Simulation summary

| Crystal | Symmetry | Case | Functional | Remark | Result |
|---|---|---|---|---|---|
| tetragonal Mn2ZrGe2 | I4/mmm | (100) surface plane, 5.6 Å thick film | DFT-r2SCAN | - | calculated band-gap energy 0.00 eV |
| monoclinic In6P5As | C2 | (100) surface plane, 12.5 Å thick film | DFT (LDA) | - | calculated band-gap energy 0.81 eV |
| trigonal NpH3 | P-3m1 | point defect Y_{Np}, 1 of 12 replaced | optPBE-vdW | doubtful: it includes the strain energy of another functional's geometry | ΔE_sub -1.60 eV |
| orthorhombic ordered Hf2.5Zr0.5ZnO | Amm2 | - | DFT-r2SCAN | - | mean atomic volume 16.3 Å3/atom |